First-principles data

Q: What does PBE give for ordered Ga0.5Al0.5Sb(010) surface (Cm, No. 8) (slab thickness = 8.4 Å)?
A: The surface energy γ is 0.38 J/m2.

Task: estimate the MACE-MPA-0 (machine-learned potential) result for the (110) surface of K6Cl5Br (P2/m) (3.9 Å film).
Answer: surface energy γ 0.32 J/m2

Task: estimate the RPBE result for gallium niobate(010) surface (Cmmm, No. 65) (slab thickness = 13.4 Å) (remark: doubtful: it includes the strain energy of another functional's geometry).
Answer: surface energy γ 0.00 J/m2

Task: estimate the LDA result for silver tantalate(11-20) surface (R-3c, No. 167) (slab thickness = 10.9 Å) (remark: doubtful: it includes the strain energy of another functional's geometry).
Answer: surface energy γ 1.30 J/m2

Task: estimate the Stillinger-Weber (force field) result for CdZn2Se3(010) surface (Imm2, No. 44) (slab thickness = 12.5 Å).
Answer: surface energy γ 0.91 J/m2

Task: estimate the PBE result for NbW3(010) surface (Cmmm, No. 65) (slab thickness = 6.7 Å) (remark: doubtful: it includes the strain energy of another functional's geometry).
Answer: surface energy γ 3.09 J/m2

Q: What does MACE-MPA-0 (machine-learned potential) give for CoPt2Ni(110) surface (Pmmm, No. 47) (slab thickness = 6.4 Å)?
A: The surface energy γ is 1.74 J/m2.

Q: What does PBEsol give for β-tin(110) surface (I41/amd, No. 141) (slab thickness = 4.1 Å)?
A: The surface energy γ is 0.58 J/m2.
In the lab, Sn (I41/amd) shows a mean surface energy of 0.69 J/m².